First-principles data

- Cs2TlBiCl6 [Fm-3m, #225]: r2SCAN+rVV10 calculated bandgap 2.16 eV